Calculations on InGaZnO4 (R3m) (uniaxial strain ∥ [1-100]: +1.5%) with r²SCAN yield an E(ε) − E(0) of 1.355 meV/atom and a uniaxial stress (tension positive) of 2.494 GPa. Calculations on Na4Ag2Br3Cl3 (Amm2) with AM05 yield a heat of formation of -1.30 eV/atom.